At the RPBE level, the coincidence interface of NiAl(110) with N-terminated wurtzite AlN(000-1) (near-coincidence 8:11 cell, rotated through 12.4°, AlN layer under 3.7% and -2.7% in-plane strain) (remark: not checked against measurements; an idealized interface; the partner is strained, as a thick film wouldn't be; a lower structure may exist; its electronic or magnetic state is unsure) shows a work of cleavage in NiAl, interfacial layer retained at the interface of 2.81 J/m^2.